First-principles data

optB88-vdW gives Cd$_{2}$SeTe (R3m, no. 160) (remark: doubtful: the gap is so narrow that the bands may be crossed or inverted) a computed direct band gap of 0.106 eV.